compound  space group  system  theory  result
ordered Mg0.5Zn0.5S0.25Se0.75  P-421m  superlattice, 2/2 stacking  hybrid DFT (HSE06)  density ρ 3.922 g/cm3; average nearest-neighbor distance 2.444 Å; unit-cell parameter a 5.738 Å; c-axis length 11.53 Å; average distance between Zn and its 4 nearest neighbours 2.452 Å; average distance between Mg and its 4 nearest neighbours 2.528 Å
BaTiS3 (barium titanium sulfide)  Pm-3m  -  DFT (r2SCAN)  ΔEf -1.92 eV per atom
NbZn2Tl  P4/mmm  -  vdW-DF-cx  mean density of states in a window of roughly ±0.4 eV centred on EF 0.308 states/eV per atom
Zr4MnFe3  P4/mmm  -  DFT (PBEsol)  ΔEf -0.20 eV per atom